Computed values

1. GaAl₃P₄ (P4̄3m), Au substitutional on Ga, alloy with ordered site occupancies: r²SCAN with HSE06 band edges (remark: spin-orbit coupling matters here, and is left out; less sure for a partly filled d or f shell) transition level above valence band (+1/0) 0.31 eV, transition level below conduction band (+1/0) 2.00 eV, transition level above valence band (0/-1) 1.00 eV, transition level below conduction band (0/-1) 1.30 eV, transition level above valence band (-1/-2) 1.45 eV, transition level below conduction band (-1/-2) 0.86 eV
2. dangling bond of N3≡Ga• type near the SiO₂ interface with both polar faces of Al₀.₂₅Ga₀.₇₅N, 0.6 Å into the Al0.25Ga0.75N from interface 1, the metal face, (0001), of Al0.25Ga0.75N against SiO2, total charge 0, reaction: among the atoms of Ga-H + HF, a step that breaks Ga-H and O-H and forms Al-F, Ga-O, Ga-O and H-H: r²SCAN + transition-state theory with a kT/h prefactor (remark: one path at one site in one model; a more direct path may be much lower; may include a change elsewhere in the stack; more than one step, with one saddle converged; not checked against measurements) log10 of the zero-point-corrected forward rate per second (at 125 °C) 4.0, log10 of the zero-point-corrected forward rate per second (at 400 °C) 7.9, log10 of the zero-point-corrected reverse rate per second (at 125 °C) 9.1, log10 of the zero-point-corrected reverse rate per second (at 400 °C) 10.9
3. O vacancy near the interface of SiO₂ on strain-relaxed Si₀.₂₅Ge₀.₇₅(001), 0.3 Å from interface 1 on the amorphous SiO₂ side, site bound to 2 Si, Fermi energy at the Si₀.₂₅Ge₀.₇₅ valence band edge, chemical potential from molecular O₂: HISS (remark: one site in one model; not checked against measurements) formation energy (charge 0) 4.99 eV
4. Si₂H₆* → 2 SiH₃* on Cl-precovered Mo(321) (7.2 Cl/nm²), surface cell area 1.11 nm²: harmonic transition-state theory on optB88-vdW//rev-vdW-DF2 (remark: the same calculation in rev-vdW-DF2 missed its lab check on clean surfaces' barriers; the layer rearranges into a higher form than its reference, and a lower one may exist; an adsorbed state may be short-lived; it may split as it lands; only an estimate, as no saddle converged) log10 of the forward rate constant in s⁻¹ (200 °C) 9.5, log10 of the forward rate constant in s⁻¹ (300 °C) 10.0, log10 of the forward rate constant in s⁻¹ (400 °C) 10.4
5. initially bare (110) surface of rutile GeO₂ after exchanging 1.9 oxygen atoms per square nanometer for 2 chlorine atoms apiece, 1.07 nm² surface cell: HSE06//r²SCAN+rVV10 (remark: sensitive to the slab's thickness) highest occupied level of the slab's upper half (relative to vacuum) -8.71 eV, lowest unoccupied level of the slab's upper half (relative to vacuum) -4.99 eV
6. non-crystalline In–Ga–Zn oxide with [In]:[Ga]:[Zn] = 2:3:1, O atom (bonded to 2 In and 2 Ga; to 1 In and 2 Ga without the defect; 3.08 Å from the defect) at interstitial H (charge -1; as a hydroxyl; nearest metals In at 2.6 Å, In at 2.7 Å, In at 2.7 Å, In at 2.8 Å and In at 2.9 Å): LAK on r²SCAN geometries (remark: such values missed their lab check; a learned potential made the glass; it may ionize in a larger cell; metals trap two of the electrons, and in HSE06 such forms are almost never as stable as charge +1; includes a lasting rearrangement of the glass) quadrupole coupling C_Q of ¹⁷O 3.04 MHz
7. α-Al₂O₃(0001) bearing 15.3 bridging OH per nm² (hydroxylated), reaction O-H* + O-Al(OiPr)2* → (O)2Al(OiPr)* + iPrOH (later ligand exchange; following O-H* + Al(OiPr)3 → O-Al(OiPr)2* + iPrOH; the grafted Al is bonded to one O and two OH of the surface), 1.37 nm² supercell: RPBE//r²SCAN+rVV10 (remark: r2SCAN+rVV10 missed its lab check on barriers) activation barrier 0.32 eV, reverse barrier (from the adsorbed products) 0.71 eV, overall barrier (largest rise from any state to a later one, desorption included) 0.32 eV
8. Ge(100)-(2×1):H (one H per dimer atom) with 3.1 O per nm² adsorbed, 1.28 nm² surface cell: HSE06//r²SCAN+rVV10 (remark: a rebuilt layer, which a real surface needn't reach; r2SCAN+rVV10 missed its lab check on level shifts) shift of the vacuum level from the unmodified surface (against the potential deep in the slab) 0.25 eV
9. Si-terminated TaSi₂(101̄2) slab with one Pd atom substituted for Si in its uppermost atomic plane: rev-vdW-DF2 height of Pd above the clean surface's top atoms 0.25 Å, displacement of Pd from the lattice site 0.27 Å, distance from Pd to the nearest Si 2.68 Å, distance from Pd to the nearest Ta 2.71 Å, Bader charge of Pd -0.58 e, largest displacement of a host atom 0.08 Å
10. amorphous Ga₂O₃, O atom (neighbours Ga at 1.84 Å (which has 4 O), Ga at 1.85 Å (4 O), Ga at 2.09 Å (4 O); 2.84 Å from the defect) at an O vacancy with one H 2.5 Å away (charge 0; as H on metal; the missing O was bonded to 3 Ga; the metals nearest to the vacant site are Ga at 1.8 Å, Ga at 1.8 Å, Ga at 2.5 Å, Ga at 3.1 Å and Ga at 3.4 Å): LAK on r²SCAN geometries (remark: not checked against measurements; a learned potential made the glass; this form is never the stable one in HSE06) isotropic ¹⁷O hyperfine coupling -94.0 MHz, principal ¹⁷O hyperfine value (smallest in size) -84.0 MHz, principal ¹⁷O hyperfine value (middle in size) -84.0 MHz, principal ¹⁷O hyperfine value (largest in size) -115 MHz
11. clean Cu(100), surface Cu atom (bonded to 8 Cu, and to Cl of the adsorbate; 0.1 Å above the adsorbate-free surface's top heavy atom) beside intact adsorbed MoO2Cl2, surface concentration Γ = 0.99 nm⁻²: r²SCAN ΔSCF on r²SCAN+rVV10 geometries (remark: its lab check passed, but had no case like this; at best metastable, as a reacted form is lower) core-level Cu 2p3/2 binding energy (from the Fermi level, calibrated to one measured line) 932.49 eV, core-level Cu 2p3/2 binding-energy shift (relative to the substrate's own line) -0.31 eV, initial-state part of the Cu 2p3/2 shift (relative to the substrate's own line) -0.50 eV, final-state (screening) part of the Cu 2p3/2 shift (relative to the substrate's own line) 0.19 eV
12. the reaction WO2Cl2* → WO2Cl* + Cl* on Si-terminated tetragonal WSi2(112) precovered with 4.8 CH3 per nm², 1.24 nm² cell: optB88-vdW//rev-vdW-DF2 (remark: the same calculation in rev-vdW-DF2 missed its lab check on clean surfaces' barriers; the barrier may be far too high, as the path may not begin at the reactant's lowest pose; the saddle has no imaginary mode on a rigid slab; the surface itself rearranges; the layer rearranges into a higher form than its reference, and a lower one may exist) energy of the transition state relative to the gas-phase reactant -0.21 eV, energy of the transition state less that on the clean surface, both relative to the gas 2.03 eV
13. MoP (P6̄m2), Ni substitutional on Mo: r²SCAN Bader charge of Ni 0.26 e, magnetic moment of Ni 0 μB, relaxation volume -1.8 Å³, shortest Ni-P distance 2.27 Å, shortest Ni-Mo distance 2.91 Å
14. non-crystalline In–Ga–Zn oxide with [In]:[Ga]:[Zn] = 3:2:1, O atom (bonded to 1 In and 2 Ga; 2.65 Å from the defect) at an O vacancy (charge 0; the missing O was bonded to 1 In, 1 Ga and 2 Zn; nearest metals In at 1.7 Å, Zn at 1.9 Å, Zn at 2.2 Å, Ga at 2.6 Å and In at 3.6 Å): LAK on r²SCAN geometries (remark: such values missed their lab check; a learned potential made the glass; includes a lasting rearrangement of the glass; the sign means little, as η is near 1) quadrupole coupling C_Q of ¹⁷O -4.64 MHz
15. amorphous In2O3, In atom (bonded to 5 O; 2.94 Å from the defect) at an O vacancy holding two H (charge 0; as two H on metals; the missing O was bonded to 4 In; nearest metals In at 2.1 Å, In at 2.2 Å, In at 2.4 Å, In at 2.9 Å and In at 3.9 Å): r²SCAN (remark: not checked against measurements; a learned potential made the glass; with the core hole its sign may differ) initial-state In 1s binding-energy shift (relative to its element's mean in the defect-free film) 0.24 eV, initial-state In 1s binding-energy shift (relative to the same atom without the defect) -0.03 eV
16. HCOOH on (211)-oriented iridium with a preadsorbed MeCp density of 1.6 × 10¹⁴ cm⁻², surface cell area 1.82 nm²: rev-vdW-DF2 shortest bond from adsorbate O to surface Ir 2.15 Å, longest O-C bond length within the adsorbate 1.30 Å, C-H bond length within the adsorbate 1.10 Å, O-H bond length within the adsorbate 1.03 Å